First-principles data

With LDA (VWN), we obtain for VFe (space group P4/mmm) a density of states within about 0.2 eV of the Fermi level of 1.385 states/eV per atom, a mean Fermi velocity of 2.705 10⁵ m/s, a spin polarisation near the Fermi level of 58.42 % and a largest spin moment on one atom of 1.150 μB. As measured, VFe (Pm-3m) has an ordered moment of 0.9 μB (for Fe, ordered alloy, sublattice average, slight atomic disorder, neutron diffraction).
Calculations on MoNbTe4 (space group No. 38) (uniaxial strain ∥ [100]: +1.6%) with OFR2 yield a density of states within about 0.2 eV of the Fermi level of 0.568 states/eV per atom.
With HSE06, we obtain for Sc4GaSeS2 (space group P2/m) a density of states within about 0.2 eV of the Fermi level of 0.329 states/eV per atom.
With optB88-vdW, we obtain for GeSi6C (space group No. 38) (uniaxial strain ∥ [001]: -0.75%) a density of states within about 0.2 eV of the Fermi level of 0.081 states/eV per atom.
With vdW-DF, we obtain for Co4WNb5 (space group No. 123) a density of states within about 0.2 eV of the Fermi level of 1.242 states/eV per atom.
With AM05, we obtain for GaTi7N2 (space group No. 225) a density of states within about 0.2 eV of the Fermi level of 1.000 states/eV per atom.
With MS-PBEl, we obtain for PdMnFe2 (space group No. 225) (at p = 15 GPa) a density of states within about 0.2 eV of the Fermi level of 1.046 states/eV per atom, a mean Fermi velocity of 2.267 10⁵ m/s, a spin polarisation near the Fermi level of 6.77 % and a largest spin moment on one atom of 2.697 μB.
Calculations on IrZrSi (space group No. 189) with LDA yield a density of states within about 0.2 eV of the Fermi level of 0.510 states/eV per atom.
Calculations on In2Au3 (space group No. 164) (+1.6% isotropic strain within the (10-10) plane) with PBEsol yield a density of states within about 0.2 eV of the Fermi level of 0.278 states/eV per atom, an energy relative to the unstrained cell of 0.783 meV/atom and a mean in-plane stress, positive in tension of 0.705 GPa.
With vdW-DF2, we obtain for PdSe (space group No. 166) a density of states within about 0.2 eV of the Fermi level of 0.721 states/eV per atom and a mean Fermi velocity of 5.109 10⁵ m/s.
Calculations on CuAu2SbO4 (space group No. 1) with r2SCAN yield a density of states within about 0.2 eV of the Fermi level of 0.279 states/eV per atom.
With LDA (VWN), we obtain for Hf3Pd2Al3 (space group P-62m) a density of states within about 0.2 eV of the Fermi level of 0.579 states/eV per atom.